Simulation summary

At the DLPNO-CCSD(T)/CBS//B3LYP-D4 plus ωB97M-V/SMD solvation level, hydrolysis of the Si–O bond in the SiO2 cluster model Si(OH)2F-OSiH3 by H2O in aqueous solution (3 further explicit waters, in pure water, associative path) (remark: this method missed its lab check) shows a complexation free energy at 25 °C (reactant complex minus separated reactants) of 13.0 kJ mol⁻¹, an activation free energy from the separated reactants to the first transition state (Si–O bond formation) at 25 °C of 39.0 kJ mol⁻¹, a G_rel of the 1st intermediate (adduct, T = 25 °C, referenced to separated reactants) of 33.1 kJ mol⁻¹, a ΔG of the second intermediate vs. separated reactants (adduct, 25 °C) of 57.8 kJ mol⁻¹, a ΔG‡ for H transfer via TS3 measured from the separated reactants at 25 °C of 61.4 kJ mol⁻¹ and a free energy of adduct intermediate IM3 with respect to the isolated reactants at 25 °C of 58.2 kJ mol⁻¹.
At the r²SCAN-D4/SMD//B3LYP-D4 level, the reaction Si(OH)3-OZr(OH)3 + H2O assisted by H3PO4 (aqueous Si–O cleavage, Zr silicate cluster model) (3 further explicit waters, etchant at 1 mol/L, associative path) (remark: this method missed its lab check; includes the metal's uptake of water; the metal may hold too few waters; forms with a further bridge, which can be much lower, were left out) shows a complexation free energy at 25 °C (reactant complex minus separated reactants) of -67.8 kJ mol⁻¹, an activation free energy from the separated reactants to the first transition state (Si–O bond formation) at 25 °C of 10.9 kJ mol⁻¹, a G_rel of the 1st intermediate (adduct, T = 25 °C, referenced to separated reactants) of 0.5 kJ mol⁻¹, a ΔG of the second intermediate vs. separated reactants (adduct, 25 °C) of 0.6 kJ mol⁻¹, a free energy of the third transition state (Si-O bond breaking) with respect to the isolated reactants at 25 °C of 17.7 kJ mol⁻¹ and a G(product complex) − G(separated reactants) at 25 °C of -70.9 kJ mol⁻¹.
According to ωB97M-V/SMD//B3LYP-D4, the aqueous cleavage of the Si-O bond of SiF3-OSi(OH)3 (a cluster model of SiO2) by water (helped by H2PO4⁻) (3 further explicit waters, etchant at 1 mol/L, associative path) (remark: this method missed its lab check) has a complexation free energy at 25 °C (reactant complex minus separated reactants) of -0.1 kJ mol⁻¹, a G_rel of the 1st intermediate (adduct, T = 25 °C, referenced to separated reactants) of -8.4 kJ mol⁻¹, a ΔG of the second intermediate vs. separated reactants (adduct, 25 °C) of -25.6 kJ mol⁻¹, a free energy of adduct intermediate IM3 with respect to the isolated reactants at 25 °C of 17.5 kJ mol⁻¹, a free energy of the Si–O bond-breaking transition state TS4 relative to the isolated reactants at 25 °C of 20.0 kJ mol⁻¹ and a G(product complex) − G(separated reactants) at 25 °C of 3.3 kJ mol⁻¹.
According to PBE0-D3(BJ)/SMD//B3LYP-D4, the aqueous cleavage of the Si-O bond of Si(OH)F2-OSiH3 (a cluster model of SiO2) by water (helped by NH4⁺) (3 further explicit waters, etchant at 1 mol/L, associative path) (remark: this method missed its lab check) has a complexation free energy at 25 °C (reactant complex minus separated reactants) of 13.5 kJ mol⁻¹, an activation free energy from the separated reactants to the first transition state (Si–O bond formation) at 25 °C of 41.3 kJ mol⁻¹, a G_rel of the 1st intermediate (adduct, T = 25 °C, referenced to separated reactants) of 28.9 kJ mol⁻¹, a ΔG of the second intermediate vs. separated reactants (adduct, 25 °C) of 34.6 kJ mol⁻¹, a free energy of adduct intermediate IM3 with respect to the isolated reactants at 25 °C of 49.5 kJ mol⁻¹ and a G(product complex) − G(separated reactants) at 25 °C of 19.0 kJ mol⁻¹.
According to r²SCAN-D4/SMD//B3LYP-D4, HO2⁻-driven oxidation in aqueous medium of the Ge–Si bond in a cluster mimicking SiGe beneath a native oxide film (Ge(OSiH3)2(SiH3)-SiH3) (3 further explicit waters, etchant at 1 mol/L, multistep oxidation) (remark: this method missed its lab check) has a complexation free energy at 25 °C (reactant complex minus separated reactants) of 16.8 kJ mol⁻¹, an activation free energy from the separated reactants to the first transition state (Si–O bond formation) at 25 °C of 19.5 kJ mol⁻¹, a Gibbs energy at 25 °C of intermediate 1 (bond not yet cleaved) with respect to the infinitely separated reactants of -16.4 kJ mol⁻¹, a relative Gibbs free energy of intermediate 2 at 25 °C (bond broken and not replaced, separated reactants = 0) of -22.5 kJ mol⁻¹, a Gibbs energy of the third transition state relative to the separated reactants (Ge-O forms, O-O breaks and H transfer, 25 °C) of -19.1 kJ/mol and a G(product complex) − G(separated reactants) at 25 °C of -457.1 kJ mol⁻¹.
According to ωB97M-V/C-PCM//B3LYP-D4, the aqueous-phase scission of the Si-O linkage by F⁻ in the Si(CH3)(OH)2-OSi(OH)3 cluster representing a low-κ organosilicate dielectric (3 further explicit waters, etchant at 1 mol/L, associative path) (remark: this method missed its lab check) has a complexation free energy at 25 °C (reactant complex minus separated reactants) of -5.1 kJ mol⁻¹, an activation free energy from the separated reactants to the first transition state (Si–F bond formation) at 25 °C of 42.0 kJ mol⁻¹, a free energy ΔG of the reaction intermediate referenced to infinitely separated reactants (adduct, 25 °C) of 25.5 kJ mol⁻¹, a G(TS2) − G(separated reactants) for the Si–O bond-breaking step at 25 °C of 57.0 kJ mol⁻¹ and a G(product complex) − G(separated reactants) at 25 °C of 34.2 kJ mol⁻¹.
At the ωB97M-V/C-PCM//B3LYP-D4 level, Ti-O cleavage by aqueous HO2⁻ (O-O bond preserved) in a Ti(OH)3-OTi(OH)3 cluster representing TiO2 (3 further explicit waters, etchant at 1 mol/L, a path on which the metal first binds the new group) (remark: this method missed its lab check; includes the metal's uptake of water; the metal may hold too few waters; forms with a further bridge, which can be much lower, were left out) shows a complexation free energy at 25 °C (reactant complex minus separated reactants) of -56.7 kJ mol⁻¹, an activation free energy from the separated reactants to the first transition state (Ti–O bond formation) at 25 °C of -33.6 kJ mol⁻¹, a G_rel of the 1st intermediate (intact bond, new metal-bound group other than H2O, T = 25 °C, referenced to separated reactants) of -40.7 kJ mol⁻¹, a free energy of the hydrogen-transfer transition state TS2 with respect to the isolated reactants at 25 °C of -39.9 kJ mol⁻¹, a G_rel of intermediate 2 after coordination of a new non-water ligand to the metal and before bond cleavage (25 °C, reference: separated reactants) of -60.6 kJ mol⁻¹ and a free energy of TS3 with respect to the isolated reactants at 25 °C for Ti–O bond formation with 2 hydrogen transfers of -56.1 kJ mol⁻¹.
According to r²SCAN-D4/SMD//B3LYP-D4, the aqueous cleavage of the Sn-O bond of Sn(CH3)(OH)2-OSn(OH)2CH3 (a cluster model of a tin-oxo resist) by F⁻ (3 further explicit waters, etchant at 1 mol/L, a path on which the metal first binds the new group) (remark: this method missed its lab check; includes the metal's uptake of water; the metal may hold too few waters; forms with a further bridge, which can be much lower, were left out) has a complexation free energy at 25 °C (reactant complex minus separated reactants) of 6.4 kJ mol⁻¹, a Gibbs free energy of the intermediate (bond intact, new non-water ligand on the metal) relative to the separated reactants at 25 °C of -40.4 kJ mol⁻¹, a G(TS2) − G(separated reactants) for the Sn–O bond-breaking step at 25 °C of -5.2 kJ mol⁻¹ and a G(product complex) − G(separated reactants) at 25 °C of -12.1 kJ mol⁻¹.
According to r²SCAN-D4/SMD//B3LYP-D4, the aqueous cleavage of the Si-As bond of Si(OH)3-AsH2 (a cluster model of arsenic-doped silicon) by HF (3 further explicit waters, etchant at 1 mol/L, associative path) (remark: this method missed its lab check) has a complexation free energy at 25 °C (reactant complex minus separated reactants) of 14.8 kJ mol⁻¹, an activation free energy from the separated reactants to the first transition state (Si–F bond formation) at 25 °C of 53.9 kJ mol⁻¹, a G_rel of the 1st intermediate (adduct, T = 25 °C, referenced to separated reactants) of 31.4 kJ mol⁻¹, a G(TS2) − G(separated reactants) for the Si–As bond-breaking step at 25 °C of 49.7 kJ mol⁻¹, a second-intermediate free energy referenced to the free reactants (bond broken, entering group bonded to the centre, 25 °C) of 26.5 kJ mol⁻¹ and a G(product complex) − G(separated reactants) at 25 °C of -85.5 kJ mol⁻¹.
At the LC-ωPBE-D3(BJ)/SMD//B3LYP-D4 level, aqueous Si-O bond rupture in the Si(NH2)2(OH)-OSiH3 cluster model of Si oxynitride with HF as the etching species (3 further explicit waters, etchant at 1 mol/L, associative path) (remark: this method missed its lab check) shows a complexation free energy at 25 °C (reactant complex minus separated reactants) of -5.8 kJ mol⁻¹, an activation free energy from the separated reactants to the first transition state (Si–O bond formation) at 25 °C of 24.9 kJ mol⁻¹, a G_rel of the 1st intermediate (adduct, T = 25 °C, referenced to separated reactants) of -1.6 kJ mol⁻¹, a ΔG(separated reactants → TS2) at 25 °C with 2 H transfers in TS2 of 7.0 kJ mol⁻¹, a ΔG of the second intermediate vs. separated reactants (adduct, 25 °C) of -7.3 kJ mol⁻¹ and a relative free energy of TS3 (3 H transfers, 25 °C, isolated reactants = 0) of 6.1 kJ mol⁻¹.
At the LC-ωPBE-D3(BJ)/SMD//B3LYP-D4 level, acid hydrolysis of the Si–C bond in the low-k organosilicate cluster model Si(OSiH3)2(OH)-CH3 by aqueous H3O⁺ (3 further explicit waters, etchant at 1 mol/L, dissociative path) (remark: this method missed its lab check; probably too high, as the hydronium must stay beside the bond) shows a complexation free energy at 25 °C (reactant complex minus separated reactants) of 38.6 kJ mol⁻¹, a Gibbs energy of the first transition state relative to the separated reactants (Si-C breaks and 3 H transfers, 25 °C) of 194.2 kJ/mol, a Gibbs energy of the first intermediate relative to the separated reactants (with the bond broken and nothing in its place, 25 °C) of 185.0 kJ/mol, a Gibbs energy of the second intermediate relative to the separated reactants (with the bond whole, 25 °C) of 192.8 kJ/mol and a G(product complex) − G(separated reactants) at 25 °C of -42.1 kJ mol⁻¹.
At the ωB97M-V/C-PCM//B3LYP-D4 level, attack by HF2⁻(aq) on the SiON model cluster Si(OSiH3)2(NH2)-OSiH3 with rupture of the Si–O bond (3 further explicit waters, etchant at 1 mol/L, associative path) (remark: this method missed its lab check) shows a complexation free energy at 25 °C (reactant complex minus separated reactants) of 56.7 kJ mol⁻¹, a G_rel of the 1st intermediate (adduct, T = 25 °C, referenced to separated reactants) of -9.4 kJ mol⁻¹, a Gibbs energy of the Si–F bond-forming transition state (TS2) at 25 °C measured from the reactants at infinite separation of 18.3 kJ mol⁻¹, a ΔG of the second intermediate vs. separated reactants (adduct, 25 °C) of -36.3 kJ mol⁻¹, a free energy of the third transition state (Si-O bond breaking) with respect to the isolated reactants at 25 °C of 37.6 kJ mol⁻¹ and a G(product complex) − G(separated reactants) at 25 °C of -5.6 kJ mol⁻¹.
According to ωB97M-V/SMD//B3LYP-D4, HF-assisted hydrolysis of the Si–F bond in Si(OSiH3)2(OH)–F (a cluster model of fluorinated SiO2) in aqueous solution (3 further explicit waters, etchant at 1 mol/L, associative path) (remark: this method missed its lab check) has a complexation free energy at 25 °C (reactant complex minus separated reactants) of 28.0 kJ mol⁻¹, an activation free energy from the separated reactants to the first transition state (Si–O bond formation) at 25 °C of 50.8 kJ mol⁻¹, a G_rel of the 1st intermediate (adduct, T = 25 °C, referenced to separated reactants) of 38.6 kJ mol⁻¹, a ΔG of the second intermediate vs. separated reactants (adduct, 25 °C) of 62.7 kJ mol⁻¹, a Gibbs energy ΔG at 25 °C of transition state 3 (silicon–fluorine bond cleavage accompanied by hydrogen transfer) referenced to infinitely separated reactants of 75.7 kJ mol⁻¹ and a G(product complex) − G(separated reactants) at 25 °C of 36.2 kJ mol⁻¹.
At the LC-ωPBE-D3(BJ)/SMD//B3LYP-D4 level, the aqueous cleavage of the Ge-Si bond of GeH2(OH)-SiH3 (a cluster model of SiGe) by HF2⁻ (3 further explicit waters, etchant at 1 mol/L, direct path with no adduct) (remark: this method missed its lab check) shows a complexation free energy at 25 °C (reactant complex minus separated reactants) of 27.6 kJ mol⁻¹, a free energy ΔG at 25 °C of the first activated complex, in which Ge-F forms as Ge-Si breaks, taking the separated reactants as zero of 161.1 kJ mol⁻¹, a ΔG of the intermediate vs. separated reactants (bond broken, new group bound to the center, 25 °C) of 155.4 kJ mol⁻¹, a ΔG(separated reactants → TS2) at 25 °C with 2 H transfers in TS2 of 154.3 kJ mol⁻¹ and a G(product complex) − G(separated reactants) at 25 °C of -1.3 kJ mol⁻¹.
According to ωB97M-V/SMD//B3LYP-D4, the Sn(OH)3-OSn(OH)3 + 2 HF reaction (aqueous, Sn-O cleavage, SnO2 cluster model) (3 further explicit waters, etchant at 1 mol/L, its parts already together, a path on which the metal first binds the new group) (remark: this method missed its lab check; includes the metal's uptake of water; the metal may hold too few waters; forms with a further bridge, which can be much lower, were left out) has a complexation free energy at 25 °C (reactant complex minus separated reactants) of -80.1 kJ mol⁻¹, an activation free energy ΔG‡ from the isolated reactants to TS1 at 25 °C (H transfer with formation of the Sn-F bond) of -71.4 kJ mol⁻¹, a G_rel of the 1st intermediate (intact bond, new metal-bound group other than H2O, T = 25 °C, referenced to separated reactants) of -134.5 kJ mol⁻¹, a free energy of the second transition state (Sn–F bond formation and hydrogen transfer) with respect to the isolated reactants at 25 °C of -93.1 kJ mol⁻¹, a G_rel of intermediate 2 after coordination of a new non-water ligand to the metal and before bond cleavage (25 °C, reference: separated reactants) of -161.7 kJ mol⁻¹ and a free energy of the third transition state (Sn-O bond breaking) with respect to the isolated reactants at 25 °C of -98.2 kJ mol⁻¹.
At the DLPNO-CCSD(T)/CBS//B3LYP-D4 plus ωB97M-V/SMD solvation level, the oxidative attack of aqueous HO2⁻ on the Si–Ge bond of the SiH2(OH)–GeH3 cluster model of SiGe (3 further explicit waters, etchant at 1 mol/L, multistep oxidation) (remark: this method missed its lab check) shows a complexation free energy at 25 °C (reactant complex minus separated reactants) of -14.2 kJ mol⁻¹, an activation free energy from the separated reactants to the first transition state (Si–O bond formation) at 25 °C of 24.4 kJ mol⁻¹, a free energy ΔG of the reaction intermediate referenced to infinitely separated reactants (adduct, 25 °C) of -3.2 kJ mol⁻¹, a ΔG‡ of TS2 measured from the separated reactants at 25 °C (Ge–O formation with Si–Ge and O–O scission and H transfer) of 6.0 kJ mol⁻¹ and a G(product complex) − G(separated reactants) at 25 °C of -463.7 kJ mol⁻¹.
According to r²SCAN-D4/SMD//B3LYP-D4, the breaking of the Si-O bond in a cluster model of SiO2, Si(OH)2F-OSi(OH)3, by aqueous H2O2 along a pathway that preserves the latter's O-O bond (3 further explicit waters, etchant at 1 mol/L, associative path) (remark: this method missed its lab check) has a complexation free energy at 25 °C (reactant complex minus separated reactants) of 2.7 kJ mol⁻¹, an activation free energy ΔG‡ from the isolated reactants to TS1 at 25 °C (H transfer with formation of the Si-O bond) of 32.2 kJ mol⁻¹, a G_rel of the 1st intermediate (adduct, T = 25 °C, referenced to separated reactants) of 32.9 kJ mol⁻¹, a free energy of the hydrogen-transfer transition state TS2 with respect to the isolated reactants at 25 °C of 57.1 kJ mol⁻¹, a ΔG of the second intermediate vs. separated reactants (adduct, 25 °C) of 61.0 kJ mol⁻¹ and a free energy of the third transition state (Si-O bond breaking) with respect to the isolated reactants at 25 °C of 69.8 kJ mol⁻¹.
At the DLPNO-CCSD(T)/CBS//B3LYP-D4 plus ωB97M-V/SMD solvation level, aq. HO2⁻ oxidation of SiH2(OH)-SiH2OH (Si-Si bond, Si cluster model) (3 further explicit waters, etchant at 1 mol/L, multistep oxidation) (remark: this method missed its lab check) shows a complexation free energy at 25 °C (reactant complex minus separated reactants) of -16.1 kJ mol⁻¹, an activation free energy from the separated reactants to the first transition state (Si–O bond formation) at 25 °C of 9.2 kJ mol⁻¹, a free energy ΔG of the reaction intermediate referenced to infinitely separated reactants (adduct, 25 °C) of -7.0 kJ mol⁻¹, a Gibbs free energy of TS2 (Si–O formation, Si–Si and O–O cleavage, H transfer) relative to the separated reactants at 25 °C of 11.3 kJ mol⁻¹ and a G(product complex) − G(separated reactants) at 25 °C of -599.7 kJ mol⁻¹.
According to ωB97M-V/C-PCM//B3LYP-D4, the Br2-induced oxidation in water of the Al–Sb linkage in an Al(OH)2(H2O)–SbH2 cluster representing AlSb (3 further explicit waters, etchant at 1 mol/L, one-step oxidation) (remark: this method missed its lab check; includes the metal's uptake of water; the metal may hold too few waters) has a complexation free energy at 25 °C (reactant complex minus separated reactants) of -0.4 kJ mol⁻¹, a Gibbs energy of the transition state relative to the separated reactants (Sb-Br forms, Al-Sb breaks and Br-Br breaks, 25 °C) of 28.7 kJ/mol and a G(product complex) − G(separated reactants) at 25 °C of -316.4 kJ mol⁻¹.
At the PBE0-D3(BJ)/SMD//B3LYP-D4 level, the cleavage of the Nb–O bond by H3PO4 in water for the NbO(OH)2-ONbO(OH)2 cluster model of Nb2O5 (3 further explicit waters, etchant at 1 mol/L, a path on which the metal first binds the new group) (remark: this method missed its lab check; includes the metal's uptake of water; the metal may hold too few waters; forms with a further bridge, which can be much lower, were left out) shows a complexation free energy at 25 °C (reactant complex minus separated reactants) of -4.0 kJ mol⁻¹, an activation free energy from the separated reactants to the first transition state (Nb–O bond formation) at 25 °C of 4.5 kJ mol⁻¹, a G_rel of the 1st intermediate (intact bond, new metal-bound group other than H2O, T = 25 °C, referenced to separated reactants) of -3.7 kJ mol⁻¹, a G_rel of intermediate 2 after coordination of a new non-water ligand to the metal and before bond cleavage (25 °C, reference: separated reactants) of -44.3 kJ mol⁻¹, a relative free energy of TS3 (2 H transfers, 25 °C, isolated reactants = 0) of -17.9 kJ mol⁻¹ and a G_rel of intermediate 3 (bond intact, new non-H2O ligand on metal, zero at separated reactants, 25 °C) of -13.8 kJ mol⁻¹.
According to ωB97M-V/SMD//B3LYP-D4, ethylenediamine-mediated hydrolysis of the Si–O linkage in the SiO2 model compound Si(OSiH3)2(OH)-OSiH3 under aqueous conditions (3 further explicit waters, etchant at 1 mol/L, associative path) (remark: this method missed its lab check) has a complexation free energy at 25 °C (reactant complex minus separated reactants) of 1.8 kJ mol⁻¹, an activation free energy ΔG‡ from the isolated reactants to TS1 at 25 °C (H transfer with formation of the Si-O bond) of 48.1 kJ mol⁻¹, a G_rel of the 1st intermediate (adduct, T = 25 °C, referenced to separated reactants) of 38.6 kJ mol⁻¹, a ΔG of the second intermediate vs. separated reactants (adduct, 25 °C) of 15.2 kJ mol⁻¹, a free energy of the third transition state (Si-O bond breaking) with respect to the isolated reactants at 25 °C of 46.3 kJ mol⁻¹ and a G(product complex) − G(separated reactants) at 25 °C of 7.4 kJ mol⁻¹.
At the r²SCAN-D4/SMD//B3LYP-D4 level, the aqueous cleavage of the Si-O bond of Si(CH=CH2)(OH)2-OSiH3 (a cluster model of a low-k film or a silane's monolayer) by H3PO4 (3 further explicit waters, etchant at 1 mol/L, associative path) (remark: this method missed its lab check) shows a complexation free energy at 25 °C (reactant complex minus separated reactants) of 12.9 kJ mol⁻¹, an activation free energy from the separated reactants to the first transition state (Si–O bond formation) at 25 °C of 50.8 kJ mol⁻¹, a G_rel of the 1st intermediate (adduct, T = 25 °C, referenced to separated reactants) of 46.4 kJ mol⁻¹, a free energy of the hydrogen-transfer transition state TS2 with respect to the isolated reactants at 25 °C of 72.2 kJ mol⁻¹, a ΔG of the second intermediate vs. separated reactants (adduct, 25 °C) of 63.4 kJ mol⁻¹ and a G(product complex) − G(separated reactants) at 25 °C of 14.3 kJ mol⁻¹.
According to ωB97M-V/C-PCM//B3LYP-D4, the aqueous oxidation of the Si-H bond of Si(SiH3)3-H (a cluster model of silicon) by H2O2 with F⁻ (3 further explicit waters, etchant at 1 mol/L, its parts already together, multistep oxidation) (remark: this method missed its lab check) has a complexation free energy at 25 °C (reactant complex minus separated reactants) of 28.6 kJ mol⁻¹, an activation free energy from the separated reactants to the first transition state (Si–F bond formation) at 25 °C of 68.7 kJ mol⁻¹, a free energy ΔG of the reaction intermediate referenced to infinitely separated reactants (adduct, 25 °C) of 50.3 kJ mol⁻¹, a Gibbs energy at 25 °C of the second activated complex (formation of H–O, scission of Si–H and O–O, transfer of hydrogen) taking the separated reactants as zero of 129.4 kJ mol⁻¹ and a G(product complex) − G(separated reactants) at 25 °C of -374.0 kJ mol⁻¹.
At the LC-ωPBE-D3(BJ)/SMD//B3LYP-D4 level, the aqueous-phase scission of the Si-C linkage by HF2⁻ in the Si(OSiH3)3-CH3 cluster representing an organosilicate low-κ dielectric (3 further explicit waters, etchant at 1 mol/L, associative path) (remark: this method missed its lab check) shows a complexation free energy at 25 °C (reactant complex minus separated reactants) of 35.1 kJ mol⁻¹, an activation free energy from the separated reactants to the first transition state (Si–F bond formation) at 25 °C of 71.0 kJ mol⁻¹, a free energy ΔG of the reaction intermediate referenced to infinitely separated reactants (adduct, 25 °C) of 59.7 kJ mol⁻¹, a Gibbs energy of the Si–C cleavage/H-transfer transition state (TS2) at 25 °C measured from the reactants at infinite separation of 167.6 kJ mol⁻¹ and a G(product complex) − G(separated reactants) at 25 °C of -72.7 kJ mol⁻¹.